First-principles data

HSE06 on r2SCAN geometries predicts that an O atom (bonded to 3 In and 1 Ga; 3.86 Å from the defect) at an O vacancy (charge +2; the missing O was bonded to 1 In and 3 Zn; nearest metals Zn at 2.0 Å, In at 2.2 Å, Zn at 2.4 Å, Zn at 2.7 Å and Zn at 3.3 Å) in am-InGaZnO4 (remark: such values missed their lab check; a learned potential made the glass; includes a lasting rearrangement of the glass) has a quadrupole coupling C_Q of ¹⁷O of 2.01 MHz.